DFT results

With PW6B95-D3(BJ)//ωB97X-D3(BJ), we obtain for Al(CH₃)₂Cl + CH₃ → Al(CH₂)(CH₃)Cl + CH₄ (abstraction, gas phase) (remark: the same calculation in ωB97M-V missed its lab check on activation energies) a doublet TS enthalpy relative to isolated reactants (T = 298 K) of 35.8 kJ mol⁻¹.
With r²SCAN+rVV10, we obtain for clean In₀.₅Ga₀.₅As(110) with adsorbed HCl (intact molecule, surface coverage 0.69 nm^-2) (remark: this method missed its lab check; the alloy is an ordered stand-in; at best metastable, as a reacted form is lower in r2SCAN+rVV10) an adsorption energy, defined as E(adsorbate/surface) − E(surface) − E(free adsorbate) of -0.53 eV.
Calculations on wurtzite AlN alloyed with Zn and Hf at 8.33% and 8.33% of the cation sites, respectively ((0001) thin film under +3% biaxial strain, one quasirandom Al₄₀Zn₄Hf₄N₄₈ supercell) with r²SCAN+rVV10 yield an Al effective coordination number of 4.0, an average bond length of Al of 1.920 Å, a Zn effective coordination number of 3.9, an average bond length of Zn of 2.069 Å, a Hf effective coordination number of 4.1 and an average bond length of Hf of 2.065 Å.
Calculations on Be-for-Al substitution at the (213̄0) 180° domain wall of wurtzite-structure AlN (an IDB* broken by a kink at every 2.5 cells, which steps forward by shifting these kinks along, carrying one defect of charge -1 on every 82 Å² of wall) with PBEsol on r²SCAN+rVV10 geometries (remark: not checked against measurements; uncorrected for its images' field, which can attract the wall) yield a domain-wall step barrier through the defect, easier direction of 0.848 eV, an activation energy of the single wall step that crosses the defect, taken in the harder direction of 0.848 eV, an overall barrier to wall passage through the defect, lower-barrier direction of 1.080 eV and a highest overall energy barrier for domain-wall motion past the defect in the harder direction of 1.098 eV.
Calculations on the gas-phase dissociative ionization e⁻ + MoO2Cl2(OMe2) → MoO2Cl(OMe2)⁺ + Cl + 2 e⁻ with B2GP-PLYP-D3(BJ)//ωB97X-D3(BJ) (remark: not checked against measurements) yield a 0 K thermochemical threshold energy of 10.63 eV.
Calculations on P(CH3)3 adsorbed on Al-terminated θ-CuAl2(001) with detailed balance with unit sticking on optB88-vdW//rev-vdW-DF2 (remark: the same calculation in rev-vdW-DF2 missed its lab check on binding energies) yield a log₁₀ of the desorption rate coefficient in s⁻¹ at 200 °C of 4.0, a log₁₀ of the desorption rate coefficient in s⁻¹ at 300 °C of 6.0 and a log₁₀ of the desorption rate coefficient in s⁻¹ at 400 °C of 7.5.
Calculations on the reaction Cu(cyclo[CH2CH2CHCHCH2CHCHCH])(hfac)* → Cu(hfac)* + cyclo[CH2CH2CHCHCH2CHCHCH]* on Cu(111) (hfac: hexafluoroacetylacetonate) with harmonic transition-state theory on optB88-vdW//rev-vdW-DF2 (remark: the same calculation in rev-vdW-DF2 missed its lab check on barriers; no saddle, as the path falls straight to the products) yield a log10 k_f(200 °C) in s⁻¹ of 10.5, a log10 k_f(300 °C) in s⁻¹ of 11.0, a log10 k_f(400 °C) in s⁻¹ of 11.3 and a log10 of the reverse reaction rate per site in s⁻¹ at unit coverages and 300 °C of 13.1.
Calculations on the reaction Ru(CH2CHCH2)2(cod)(g) + 28 H2O(g) → Ru(s) + 14 CO2(g) + 39 H2(g) (cod: 1,5-cyclooctadiene) with r²SCAN+rVV10//rev-vdW-DF2 (remark: this method missed its lab check, putting depositions too far uphill) yield a ZPE-uncorrected reaction energy (electronic energies only) of 16.31 eV, a Gibbs free energy change at 200 °C for gaseous reactants and products each at 1 bar of -3.37 eV, a Gibbs free energy change at 300 °C for gaseous reactants and products each at 1 bar of -6.02 eV and a Gibbs free energy change at 400 °C for gaseous reactants and products each at 1 bar of -8.78 eV.